DFT results

Q: What does PBEsol give for Sr2CdPAs in Cmc2_1?
A: The bulk modulus B_0 is 47 GPa.

Q: What does WC give for LaPdGa in P-6m2?
A: The bulk modulus B_0 is 81 GPa.

Q: What does PBEsol give for IrRhCoAl3 in P4mm?
A: The bulk modulus B_0 is 216 GPa.

Q: What does HSE06 give for InAlGaP2As in C2?
A: The bulk modulus B_0 is 77 GPa.

Task: estimate the PBEsol result for Sc4AgZn2Al in R-3m.
Answer: bulk modulus B_0 85 GPa

Task: estimate the PET-OMAD-S (machine-learned potential) result for Ge7C in P-43m.
Answer: bulk modulus B_0 82 GPa

Q: What does HSE06 give for BaMnAlIn2 in P4/mmm?
A: The bulk modulus B_0 is 67 GPa.

Q: What does PBEsol give for TaPd5Zn4 in P4/mmm?
A: The bulk modulus B_0 is 178 GPa.

Q: What does MACE-MPA-0 (machine-learned potential) give for Cs4STe in R-3m?
A: The bulk modulus B_0 is 15 GPa.

Q: What does PBEsol give for AlGaTeSe4 in I-4?
A: The bulk modulus B_0 is 24 GPa.

Task: estimate the PBEsol result for K4CdP2 in R-3m.
Answer: bulk modulus B_0 18 GPa

Task: estimate the SevenNet-l3i5 (machine-learned potential) result for Ir7NiSn2Ge2 in Cm.
Answer: bulk modulus B_0 216 GPa